- substitutional C on the Si site near the SiO2/4H-SiC(11-20) interface, 0.9 Å into the 4H-SiC from interface 1: TASK (remark: one site in one model; one charge is only metastable; the same calculation in HSE06 missed its lab check) (+2/+1) charge transition level above the VBM of 4H-SiC -0.98 eV, (+1/0) charge transition level above the VBM of 4H-SiC -0.43 eV, (-1/-2) charge transition level above the VBM of 4H-SiC 3.14 eV